First-principles data

With r2SCAN, we obtain for barium silver chromium selenide (BaAgCrSe₃) (space group No. 11) (at a temperature of 300 K) a κL of 1.1 W/mK, a lattice thermal conductivity κl in the absence of isotopic disorder of 1.1 W/mK, a lattice thermal conductivity at a crystallite size of 100 nm of 0.78 W/mK, a lattice thermal diffusivity (D_lat) of 0.65 mm²/s, a CV per unit volume of 1.65 MJ/(m³ K) and a heat-capacity-weighted phonon–phonon linewidth in per cent of frequency of 4.8.
With r2SCAN, we obtain for sodium lead oxide (Na₂PbO₂) (space group No. 60) (at a temperature of 300 K) a phononic part of the thermal conductivity for heat flow along the crystallographic a axis of 0.84 W/mK, a b-axis lattice thermal conductivity of 0.94 W/mK and a lattice thermal conductivity along the c axis of 1.4 W/mK.
Calculations on electrons in the conduction band of beryllium arsenide (BeAs₂) (space group No. 15) with HSE06+SOC yield a S (900 K, doping 1e+18 cm⁻³) of -578 μV K⁻¹, a S (900 K, doping 1e+19 cm⁻³) of -470 μV K⁻¹, a S (900 K, doping 1e+20 cm⁻³) of -278 μV K⁻¹ and a S (900 K, doping 1e+21 cm⁻³) of -109 μV K⁻¹.
Calculations on copper ruthenium fluoride (CuRuF₆) (space group No. 2) (at a temperature of 300 K) with r2SCAN yield a median group velocity of heat-carrying phonons along the direction of lowest thermal conductivity of 1.4 km s⁻¹ and a median lifetime of heat-carrying phonons along the direction of lowest thermal conductivity of 6.1 ps.